formula & symmetry & system & method & result \\
\hline
Lu$_2$RhIr & Fm-3m & - & r²SCAN & mean Bader charge (Lu) 1.59 e; mean Bader charge (Rh) -1.27 e; mean Bader charge (Ir) -1.91 e \\
C$_{10}$H$_{14}$O$_3$Se & P-1 & - & r²SCAN+rVV10 & field gradient Vzz (Se) -56.5 ×10²¹ V/m²; field gradient's asymmetry (Se) 0.30 \\
Rb$_4$PdAs$_2$S$_8$ & P-1 & - & r²SCAN+rVV10 & electron density of states mass 2.5 m_e; effective density of conduction states at 300 K 9.9e+19 per cm³; distance to the next conduction band 0.40 eV; hole mass 4.5 m_e; hole density of states mass 6.5 m_e; effective density of valence states at 300 K 4.2e+20 per cm³ \\
La$_2$Y$_2$Ru & C2/m & - & r²SCAN & field gradient Vzz (Ru) -8.46 ×10²¹ V/m²; field gradient's asymmetry (Ru) 0.07; quadrupole coupling size (Ru) 94.1 MHz; highest NQR line (Ru) 28.2 MHz \\
Dy$_3$Mn$_3$Ga$_2$Si & P-62m & - & r²SCAN & plasma frequency 1.67 eV; rms Fermi velocity 2.02 ×10⁵ m/s; resistivity times mean free path 43.0 ×10⁻¹⁶ Ω m²; lowest plasma frequency 0.83 eV; highest plasma frequency 2.64 eV; resistivity times mean free path along best axis 18.9 ×10⁻¹⁶ Ω m² \\
YRh3P & I4mm & - & r²SCAN & volume 16.3 Å³ per atom \\
Y$_4$RuIr & P2$_1$/c & - & r²SCAN & interband ε2 (3 eV) 13; interband ε2 (5 eV) 8.1 \\
La3BeInS7 & P63 & - & r²SCAN & gap slope with pressure -28.7 meV/GPa; calculated gap slope with log volume 1.54 eV; calculated least direct gap slope with log volume 2.06 eV; hydrostatic bulk modulus 53.8 GPa \\
Sr2ErRuO6 & P21/c & - & r²SCAN & electron effective mass 0.98 electron masses \\
Li$_2$GeSeS$_2$ & Cmc2$_1$ & - & r²SCAN shifted to the HSE06 gap & refractive index at long wavelengths 2.19; electronic permittivity 4.78; refractive index at 589 nm 2.29; birefringence at long wavelengths 0.075; birefringence at 589 nm 0.109; Abbe number 15 \\
Tc5Si3 & I4/mcm & - & r²SCAN & mean Bader basin volume (Tc) 14.6 Å³; mean Bader basin volume (Si) 11.1 Å³ \\
NiSbF & Pmmn & - & r²SCAN & elastic constant (C11) 120 GPa; elastic constant (C12) 110 GPa; elastic constant (C13) 28.0 GPa; elastic constant (C22) 163 GPa; elastic constant (C23) 18.6 GPa; elastic constant (C33) 347 GPa \\
Na$_3$Bi$_2$Cl$_9$ & P321 & - & r²SCAN shifted to the HSE06 gap + SOC & refractive index at long wavelengths 1.88; electronic permittivity 3.53; refractive index at 589 nm 1.97; birefringence at long wavelengths 0.041; birefringence at 589 nm 0.049; Abbe number 11 \\
La$_3$SnN$_2$ & Pmmn & - & r²SCAN+rVV10 & plasma frequency 2.27 eV; rms Fermi velocity 2.86 ×10⁵ m/s; resistivity times mean free path 33.3 ×10⁻¹⁶ Ω m²; lowest plasma frequency 1.06 eV; highest plasma frequency 3.39 eV; resistivity times mean free path along best axis 16.8 ×10⁻¹⁶ Ω m² \\
SrLa$_2$Pd$_9$ & R-3m & - & r²SCAN & states at the Fermi level 0.40 per eV per atom \\
TiMoB$_4$ & Immm & - & r²SCAN & states at the Fermi level per eV per atom of its element (Ti 3d) 0.50; states at the Fermi level per eV per atom of its element (Mo 4d) 0.88; states at the Fermi level per eV per atom of its element (B 2p) 0.089 \\
Ca$_3$TaAs$_3$O & Pnma & - & r²SCAN & distance to the next valence band 0.00 eV \\
PrOs$_2$ & Fd-3m & recoil-free γ-ray resonance absorption by osmium-189 & r²SCAN & isomer shift against a source of ¹⁸⁹Ir (Os) -1.36 mm/s \\
Ra2FePuO6 & Fm-3m & - & r²SCAN+U & volume 15.0 Å³ per atom \\
VMoO$_5$ (vanadyl molybdate) & P4/n & - & r²SCAN+U+rVV10 & bulk over shear modulus 1.03; longitudinal sound speed 4.51 km/s; transverse sound speed 2.93 km/s; mean sound speed 3.22 km/s; Debye temperature 411 K; minimum lattice thermal conductivity 1.1 W/(m K) \\
Fe$_5$Ni$_2$Ir & I4/mmm & - & r²SCAN & mean Bader charge (Fe) 0.36 e; mean Bader charge (Ni) -0.29 e; mean Bader charge (Ir) -1.22 e \\
Yb$_2$GaAsO$_6$ & C2/m & - & r²SCAN & sizes of spin moments (with spin-orbit coupling, Yb) 0.22 μB \\
scheelite-type lanthanum orthoarsenate & - & - & r²SCAN & electron mass (in the ab plane) 1.1 m_e; electron mass (along c) 1.2 m_e \\
K$_2$NaCaI$_5$ & Cmc2$_1$ & - & r²SCAN+rVV10 & electrons per atom (filled shells, K 3p) 6.0; band centre from the valence band top (filled shells, K 3p) -12.65 eV; electrons per atom (filled shells, I 5p) 5.7; band centre from the valence band top (filled shells, I 5p) -1.02 eV \\